Calculated properties

tetragonal Ca₄In₂O (space group I4₁/amd, No. 141) was studied in r2SCAN, where its principal EFG component Vzz at the In site equals -17.1 ×10²¹ V/m², its η of the EFG at In equals 0.04, its magnitude of e²qQ/h at the In site equals 320 MHz, its position of the highest-frequency peak in the indium NQR spectrum equals 53.3 MHz, its principal EFG component Vzz at the O site equals -1.25 ×10²¹ V/m² and its η of the EFG at O equals 0.00.

rhombohedral CsPt(PO₄)₂ (space group R3̄, No. 148) was studied in HSE06, where its computed band gap in one spin channel equals 4.11 eV.

cubic Fr₂NaMoBr₆ (space group Fm3̄m, No. 225) was studied in r2SCAN+U+rVV10, where its formation energy equals -1.57 eV atom⁻¹.

Within r2SCAN shifted to the HSE06 gap, Cs2LiPdF6 (space group C2/m) is found to have a static index of refraction (electronic only) of 1.59, an ion-clamped dielectric constant of 2.54, an index of refraction at 589 nm of 1.62, an optical birefringence (λ → ∞) of 0.057, a Δn(589 nm) of 0.061 and a direct absorption onset at α = 1 μm⁻¹ of 2.65 eV.

Within r2SCAN+rVV10, orthorhombic TlCuPaSe₃ (space group Cmcm, No. 63) is found to have a valence-band separation Ev1 − Ev2 within the VBM spin channel of 0.00 eV.

orthorhombic Cs₂CuI₃Br (space group Immm, No. 71) was studied in HSE06, where its computed bandgap energy equals 0.00 eV.

Within r2SCAN, trigonal Ti₄Pd₃Zn₂ (space group P3̄m1, No. 164) is found to have a Fermi-level DOS projected onto Ti 3d orbitals (per eV per Ti atom) of 0.75, a Fermi-level DOS projected onto Pd 4d orbitals (per eV per Pd atom) of 0.15 and a Fermi-level DOS projected onto Zn 3d orbitals (per eV per Zn atom) of 0.011.

monoclinic Sr₂OClF (space group C2/m, No. 12) was studied in r2SCAN shifted to the HSE06 gap, where its static index of refraction (electronic only) equals 1.64, its ion-clamped dielectric constant equals 2.70, its index of refraction at 589 nm equals 1.67, its optical birefringence (λ → ∞) equals 0.045, its Δn(589 nm) equals 0.046 and its constringence equals 44.

tetragonal Sm₂CoGa₈ (space group P4/mmm, No. 123) was studied in r2SCAN, where its Drude plasma energy ħΩ_p equals 4.96 eV, its square root of the mean-square Fermi velocity equals 7.18 ×10⁵ m/s, its resistivity–mean free path product (ρλ) equals 15.2 ×10⁻¹⁶ Ω m², its smallest intraband plasma frequency equals 3.19 eV, its highest plasma frequency ωp in any direction equals 5.64 eV and its ρ0λ along the best axis equals 12.0 ×10⁻¹⁶ Ω m².

Within r2SCAN, NaCu3V4O12 (space group Im-3) is found to have a formation energy of -2.03 eV atom⁻¹.

tetragonal TaNbMn (space group I4mm, No. 107) was studied in r2SCAN, where its formation energy equals -0.01 eV atom⁻¹.

tetragonal MgNiAu₆ (space group P4/mmm, No. 123) was studied in r2SCAN, where its Im ε_inter at ħω = 0.5 eV equals 104, its Im ε_inter at ħω = 0.75 eV equals 51, its Im ε_inter at ħω = 1 eV equals 32, its Im ε_inter at ħω = 1.25 eV equals 23, its Im ε_inter at ħω = 1.5 eV equals 19 and its Im ε_inter at ħω = 2 eV equals 11.

Pa3N4Se (space group P4/mmm) was studied in r2SCAN, where its Im ε_inter at ħω = 0.5 eV equals 4.2, its Im ε_inter at ħω = 0.75 eV equals 3.5, its Im ε_inter at ħω = 1 eV equals 2.2, its Im ε_inter at ħω = 1.25 eV equals 1.6, its Im ε_inter at ħω = 1.5 eV equals 1.4 and its Im ε_inter at ħω = 2 eV equals 1.1.

tetragonal Ba₂InSn₇ (space group P4̄m2, No. 115) was studied in r2SCAN, where its shortest Sn–Sn bond length equals 2.92 Å, its nearest-neighbour bond length d(In–Sn) equals 3.02 Å and its nearest-neighbour bond length d(Ba–Sn) equals 3.76 Å.

Within r2SCAN, cubic Ba₂PtHfO₆ (space group Fm3̄m, No. 225) is found to have a nearest-neighbour bond length d(Pt–O) of 2.03 Å, a nearest-neighbour bond length d(Hf–O) of 2.07 Å and a nearest-neighbour bond length d(Ba–O) of 2.89 Å.

trigonal Pd₂InGa₂ (space group P3̄m1, No. 164) was studied in r2SCAN, where its principal EFG component Vzz at the Pd site equals -3.04 ×10²¹ V/m², its η of the EFG at Pd equals 0.00, its magnitude of e²qQ/h at the Pd site equals 48.5 MHz, its position of the highest-frequency peak in the palladium NQR spectrum equals 14.5 MHz, its principal EFG component Vzz at the In site equals 23.7 ×10²¹ V/m² and its η of the EFG at In equals 0.00.